DFT results

When Ga2Ba3N4 in No. 52 is calculated with r²SCAN, the energy separation between the two highest valence bands is 0.00 eV.